{"compound": "PrNiGe₃", "space_group": "No. 65", "system": "(1 0 0) face, without spin polarization", "method": "DFT-r2SCAN", "electron work function [eV]": 4.05}
{"compound": "Na", "space_group": "Im-3m", "system": "(110) surface", "method": "DFT-r2SCAN", "electron work function [eV]": 2.85, "expt.": "Na (bcc, Im-3m): work function 2.75 eV"}
{"compound": "Ta₄SiS₂", "space_group": "No. 140", "system": "(1 1 0) face", "method": "DFT-r2SCAN", "electron work function [eV]": 4.15}
{"compound": "Zr₅In₁₂Sn₃", "space_group": "No. 87", "system": "(1 3 2) face", "method": "DFT (LDA)", "electron work function [eV]": 4.25}
{"compound": "Mg₂Cu₃Ga", "space_group": "No. 166", "system": "(213̄1) face", "method": "DFT-r2SCAN", "electron work function [eV]": 3.83}
{"compound": "ScAg₃Hg₂", "space_group": "No. 11", "system": "(0 0 1) face", "method": "DFT-r2SCAN", "electron work function [eV]": 4.32}
{"compound": "TiCoGa4Ge", "space_group": "P4/mmm", "system": "(112) surface, no spin", "method": "DFT-r2SCAN", "electron work function [eV]": 4.52}
{"compound": "half-Heusler LiGaSn", "space_group": "No. 216", "system": "(1 1 0) face", "method": "DFT-r2SCAN", "electron work function [eV]": 3.70}
{"compound": "Pt₃Si", "space_group": "No. 62", "system": "(0 2 1) face", "method": "DFT-r2SCAN", "electron work function [eV]": 5.30}
{"compound": "Pd₉As₈", "space_group": "No. 225", "system": "(2 1 0) face", "method": "r²SCAN+rVV10", "electron work function [eV]": 4.93}
{"compound": "Co₅Pt₄", "space_group": "No. 139", "system": "(2 1 1) face", "method": "DFT-r2SCAN", "electron work function [eV]": 4.80}
{"compound": "Ti₂VW", "space_group": "No. 225", "system": "(3 1 1) face", "method": "r²SCAN+rVV10", "electron work function [eV]": 3.74}
{"compound": "Ni₄TlPb₄Bi₈", "space_group": "No. 4", "system": "(1 0 0) face, without spin polarization", "method": "DFT-r2SCAN", "electron work function [eV]": 3.77}
{"compound": "Ir₅Si₄", "space_group": "No. 10", "system": "(1 0 0) face", "method": "DFT-r2SCAN", "electron work function [eV]": 4.99}
{"compound": "Y3Ge5", "space_group": "Fdd2", "system": "(010) surface", "method": "DFT-r2SCAN", "electron work function [eV]": 3.96}
{"compound": "CaAl₃", "space_group": "No. 166", "system": "(101̄1) face", "method": "DFT-r2SCAN", "electron work function [eV]": 3.07}
{"compound": "Mg₂RhB₆", "space_group": "No. 55", "system": "(2 3 1) face", "method": "DFT-r2SCAN", "electron work function [eV]": 4.18}
{"compound": "ZrZnGe", "space_group": "No. 62", "system": "(1 1 2) face", "method": "DFT-r2SCAN", "electron work function [eV]": 4.24}
{"compound": "RhPt₆Ge", "space_group": "No. 63", "system": "(1 3 1) face", "method": "DFT-r2SCAN", "electron work function [eV]": 5.12}
{"compound": "Pt₈Al", "space_group": "No. 12", "system": "(3 1 0) face", "method": "DFT-r2SCAN", "electron work function [eV]": 5.14}
{"compound": "Hf₂In₂N", "space_group": "No. 164", "system": "(0001) face", "method": "DFT-r2SCAN", "electron work function [eV]": 4.08}
{"compound": "MgNi₂Si₂", "space_group": "No. 139", "system": "(1 1 4) face, without spin polarization", "method": "DFT-r2SCAN", "electron work function [eV]": 4.22}
{"compound": "Mg4Au5Hg2", "space_group": "I4/mmm", "system": "(001) surface", "method": "DFT-r2SCAN", "electron work function [eV]": 4.31}
{"compound": "Co3Ir2Zn2Ga4", "space_group": "P-3m1", "system": "(11-20) surface, no spin", "method": "DFT-PBEsol", "electron work function [eV]": 4.86}